Simulation summary

## O vacancy near the interface of orthorhombic Hf0.5Zr0.5O2(100) on amorphous Al2O3, a-Al2O3 side, 5.1 Å from interface 1, site with 3 Al nearest neighbors
HSE06 hybrid DFT results
remark: one site in one model; shallow levels aren't counted; a nearby site is lower; a lower state of another sort isn't counted; a lower structure may be missing
stable charge with the Fermi level at the VBM of orthorhombic Hf0.5Zr0.5O2: 2 e
stable charge with the Fermi level at the CBM of orthorhombic Hf0.5Zr0.5O2: 0.00 e

## interstitial O near the interface of orthorhombic Hf0.5Zr0.5O2(100) on amorphous SiO2, 4.4 Å into the amorphous SiO2 from interface 1, bonded to 2 Si at charge 0, bonded to 2 Si at charge -2
HSE06 hybrid DFT results
remark: one site in one model; shallow levels aren't counted; the defect moves or rebonds away from this site; its depth differs with its charge
stable charge with the Fermi level at the VBM of orthorhombic Hf0.5Zr0.5O2: 0.00 e
stable charge with the Fermi level at the CBM of orthorhombic Hf0.5Zr0.5O2: -2 e